low-density amorphous InGaZnO4 (5.53 g/cm³), O atom (bonded to 2 In and 1 Ga; 3.21 Å from the defect) at interstitial H (charge +1; as a hydroxyl; nearest metals In at 2.6 Å, In at 2.6 Å, In at 2.7 Å, Ga at 2.8 Å and Ga at 2.8 Å); LAK on r2SCAN geometries (remark: such values missed their lab check; a learned potential made the glass; includes a lasting rearrangement of the glass); electric quadrupole coupling constant C_Q of the O-17 nucleus 4.52 MHz